Computed values

| Compound | Symmetry | Case | Theory | Remark | γ_surf [J/m2] |
|---|---|---|---|---|---|
| Sc2Ta3C4 | C2/m | (001) surface, 6.9 Å film | r2SCAN | - | 1.82 |
| Cu2 S1 Se1 Te1 Zr1(001) surface | C2/m | d_slab = 21.1 Å | r²SCAN+rVV10 | doubtful: it includes the strain energy of another functional's geometry | 0.53 |
| CaCu2Al | P63/mmc | (10-10) surface, 7.3 Å film | r²SCAN+D3(BJ)-ATM | - | 1.60 |
| C1 Y3(010) surface | Immm | d_slab = 9.9 Å | PET-OMat-S (machine-learned potential) | - | 0.61 |
| VW8 | I4/mmm | (100) surface, 9.4 Å film | MACE-MPA-0 (machine-learned potential) | - | 4.16 |
| Hg2 Mg1 Te3(010) surface | Imm2 | d_slab = 20.6 Å | PET-MAD-S 1.6+D3(BJ) (machine-learned potential) | - | 0.29 |
| Fe3 Ir1(100) surface | Pmmn | d_slab = 4.0 Å | MS-PBEl | doubtful: it includes the strain energy of another functional's geometry | 2.32 |
| Sn1 V1(001) surface | I4/mmm | d_slab = 7.4 Å | PET-MAD-S 1.6 (machine-learned potential) | - | 0.60 |
| Au9 Mg2(001) surface | C2/m | d_slab = 12.4 Å | WC | doubtful: it includes the strain energy of another functional's geometry | 1.52 |
| Al2 Si2 Sr3(010) surface | Immm | d_slab = 9.5 Å | HSEsol | doubtful: it includes the strain energy of another functional's geometry | 0.90 |
| Ca3 Mg4(101) surface | I4/mmm | d_slab = 11.1 Å | OFR2 | doubtful: it includes the strain energy of another functional's geometry | 0.72 |
| Ti2Te3 | C2/m | (010) surface, 7.5 Å film | TM | doubtful: it includes the strain energy of another functional's geometry | 0.91 |